Simulation summary

crystal & symmetry & case & theory & calculated lowest direct bandgap [eV] & measured \\
\hline
In$_{6}$AlP$_{4}$As$_{3}$ & R3m & - & DFT (LDA) & 0.229 & - \\
HfZr$_{3}$O$_{8}$ & P$\bar{4}$2m & (110) biaxial strain, ε = -3% & GW (G0W0@PBEsol) & 5.705 & - \\
BaSrIn$_{2}$O$_{5}$ & Cc & uniaxial strain ∥ [100]: +1.5%, transverse dimensions constant & HSE06@PBE & 2.157 & - \\
defect chalcopyrite zinc gallium sulfide & - & uniaxial strain ∥ [100]: +1% & GLLB-SC & 3.950 & - \\
Cs2RbBr3 & I4/mmm & on the lattice of Cs2RbCl3 & DFT-PBE & 4.530 & - \\
MgLaYO$_{4}$ & I4mm & at the lattice parameters of MgLaScO$_{4}$ & DFT (LDA) & 2.814 & - \\
La$_{4}$Se$_{3}$S$_{2}$O$_{2}$ & Amm2 & - & B3LYP & 2.285 & - \\
SnSiO$_{4}$ & F$\bar{4}$3m & - & DFT-HSE06 & 4.628 & - \\
Mo$_{2}$SSe$_{3}$ & - & free-standing 2D crystal, -1.5% uniaxial strain along the shortest lattice vector & DFT-PBEsol & 1.594 & - \\
GeSiO$_{4}$ & F$\bar{4}$3m & - & HSE06@PBE & 6.204 & - \\
Pb$_{2}$BiNbO$_{6}$ & Amm2 & - & DFT-r2SCAN & 2.198 & - \\
calcium difluoride & Fm$\bar{3}$m & - & HSE03 & 9.504 & smallest direct gap 11.7 eV (fluorite, single crystal, Γ15-Γ1 interband transition, above exciton peak, reflection spectra) \\